HSEsol run on CuGe2P3 [Cc], (010) surface, 11.3 Å film finished: electron affinity = 4.75 eV
HSEsol run on CdSe3Zn2, neutral Zn on the Cd site (ZnCd) in a sheet, periodic cell with 36 atoms finished: electron affinity = 3.60 eV
vdW-DF3-opt1 run on Cs2SnZn2Te4 [C2/m], (010) surface, 6.7 Å film finished: electron affinity = 1.97 eV
rMS-RPBEl run on O4ScTa(100) slab [Pmn21, #31], t_film = 7.8 Å finished: electron affinity = 2.37 eV
DFT-LDA run on YHBrI [R3m], sheet, 1 layer (remark: doubtful) finished: electron affinity = 3.15 eV
PBEsol+D3(BJ) run on ordered In0.25Ga0.75Se, Al atom occupying a Ga lattice site (AlGa) (site 3 of 3) in a sheet, on 1 of 12 sublattice sites finished: electron affinity = 4.17 eV
vdW-DF-C09 run on P2PdRb2(100) slab [Cmcm, #63], t_film = 13.0 Å finished: electron affinity = 1.22 eV
DFT (PBEsol) run on Ba2HfO4 [I4/mmm], (001) surface, 20.0 Å film (remark: doubtful: the cell, or its vacuum, may be too small for this result) finished: electron affinity = 0.85 eV
r²SCAN+rVV10 run on LaH2I [R-3m], sheet, 1 layer finished: electron affinity = 3.76 eV
DFT (PBEsol) run on SrH4N2 [I41/amd], (001) surface, 8.2 Å film finished: electron affinity = 1.72 eV
SG4 run on ordered GeSe0.5Te0.5, sheet (remark: doubtful) finished: electron affinity = 3.41 eV
DFT (r2SCAN) run on ordered SrZr0.5Ti0.5O3(100) slab [I4/m, #87], t_film = 8.4 Å finished: electron affinity = 2.92 eV
HISS run on I2Sr(010) slab [Pbca, #61], t_film = 15.2 Å finished: electron affinity = 2.54 eV
DFT (PBEsol) run on AsCrSe(001) slab [P213, #198], t_film = 12.1 Å finished: electron affinity = 4.61 eV
v2-sregTM run on FeH6MgRb2(11-20) slab [P-3m1, #164], t_film = 6.0 Å finished: electron affinity = 1.47 eV
DFT (PBEsol) run on Li2O [P42/mnm], (001) surface, 9.2 Å film finished: electron affinity = 1.80 eV
HSE06@PBE run on Se2Sn, sheet finished: electron affinity = 5.02 eV
HISS run on Ba2NbO6Tb(100) slab [I4/m, #87], t_film = 5.9 Å finished: electron affinity = 1.11 eV
rMS-RPBEl run on Ag2BaHfSe4(001) slab [I222, #23], t_film = 4.2 Å finished: electron affinity = 3.01 eV
DFT (PBEsol) run on ordered CdS0.2Se0.8(100) slab [Immm, #71], t_film = 7.9 Å finished: electron affinity = 5.02 eV
DFT-LDA run on Ge6Se8Sn, neutral vacant Se site (VSe) (next to 2 Ge and 1 Sn) in a sheet, periodic cell with 30 atoms finished: electron affinity = 4.62 eV
DFT-LDA run on GeI2La2 [R-3m, #166], sheet, 3-layer slab finished: electron affinity = 4.75 eV
r²SCAN+rVV10+SOC run on HNbPo2 [R3m, #160], sheet, 1-layer-thick film finished: electron affinity = 3.42 eV
DFT (PBEsol) run on Bi3InTe6(110) slab [Cmc21, #36], t_film = 9.6 Å finished: electron affinity = 4.91 eV
r²SCAN+D3(BJ) run on GaBNP [C2/m], sheet, 3 layers finished: electron affinity = 3.96 eV
DFT-LDA run on F6GeSr(11-20) slab [R-3m, #166], t_film = 3.6 Å finished: electron affinity = 3.30 eV
DFT-LDA run on ordered BeSn0.5Ge0.5P2(100) slab [I-4, #82], t_film = 13.2 Å (remark: doubtful: the cells may differ in a second way, such as a distortion that only some of them made, so their differences needn't come from the stated change) finished: electron affinity = 5.11 eV
HSE12s run on F2O3Sr2Ti(100) slab [P4/nmm, #129], t_film = 3.8 Å finished: electron affinity = 1.53 eV
r²SCAN+D3(BJ)-ATM run on Al2NP(110) slab [Pmc21, #26], t_film = 9.0 Å finished: electron affinity = 3.26 eV
DFT-LDA run on GeTe4Ti [Cmc21, #36], sheet, 1-layer-thick film finished: electron affinity = 4.41 eV
DFT (r2SCAN) run on CuF3, Br atom occupying a F lattice site (BrF) in a sheet, on 1 of 24 sublattice sites (remark: doubtful) finished: electron affinity = 8.44 eV
DFT (r2SCAN) run on MgPb2S2Se(11-20) slab [P-3m1, #164], t_film = 8.1 Å finished: electron affinity = 3.09 eV